Computed values

product state of O-H* + MoO₂(acac)2 → O-MoO₂(acac)* + Hacac on a-Ta₂O₅ at 4.7 OH nm⁻², reaction MoO2(acac)* + H2 → MoHO(OH)(acac)*, slab cell with a surface area of 1.27 nm² | r2SCAN+rVV10 (remark: one patch of a glass that a learned potential made; the precursor's own reaction is doubtful; the reference surface relaxed to a lower form; the slab has a lower form) | newly formed H-O bond length in the product: 0.96 angstrom | newly formed Mo-H bond length in the product: 1.72 angstrom
native W oxide modelled as amorphous WO₃ at an OH density of 4.1 nm⁻², after the reaction O-H* + MoOCl₄ → O-MoOCl₃* + HCl, reaction MoOCl3* + H2 → MoHCl3(OH)*, slab cell with a surface area of 1.46 nm² | r2SCAN+rVV10 (remark: one patch of a glass that a learned potential made; the precursor's own reaction is doubtful) | newly formed H-O bond length in the product: 0.97 angstrom | newly formed Mo-H bond length in the product: 1.64 angstrom
methylated amorphous SiO2 (a model of SiOCH), with 2.8 Si-CH3 and 1.4 OH per nm², carrying the product of O-H* + Ru(EtCp)(NC4H4) → O-Ru(EtCp)* + pyrrole, reaction Ru(EtCp)* + H2 → RuH(EtCp)* + H* (with that H on an atom that held the fragment), slab cell with a surface area of 1.45 nm² | r2SCAN+rVV10 (remark: one patch of a glass that a learned potential made; the reference surface relaxed to a lower form; the slab may have a lower form) | newly formed H-O bond length in the product: 0.99 angstrom | newly formed Ru-H bond length in the product: 1.69 angstrom